First-principles data

At the HSE level, NbRh2 [I4/mmm, tetragonal] shows an electronic DOS in a window of about ±0.2 eV centered on the Fermi energy of 0.597 states/eV per atom, an avg. Fermi velocity v_F of 7.123 10⁵ m/s, an arithmetic mean of the Voigt and Reuss shear moduli of 83.16 GPa, a Young's modulus (Voigt–Reuss–Hill average) of 223.9 GPa, an elastic constant C11 of 393.0 GPa and an elastic constant C12 of 137.5 GPa.